Calculated properties

* low-density amorphous InGaZnO4 (5.24 g/cm³), Ga atom (bonded to 4 O; 3.10 Å from the defect) at interstitial H (charge -1; as a hydroxyl; nearest metals Ga at 2.4 Å, Zn at 2.5 Å, Ga at 3.1 Å, Ga at 3.6 Å and Zn at 3.6 Å): DFT-r2SCAN (remark: not checked against measurements; a learned potential made the glass; it may ionize in a larger cell; metals trap two of the electrons, and in HSE06 such forms are almost never as stable as charge +1; includes a lasting rearrangement of the glass; without the cell's charged background, about 0.2 eV higher per unit of positive charge; with the core hole its sign may differ) initial-state Ga 1s binding-energy shift (relative to its element's mean in the defect-free film) -0.10 eV, initial-state Ga 1s binding-energy shift (relative to the same atom without the defect) -0.08 eV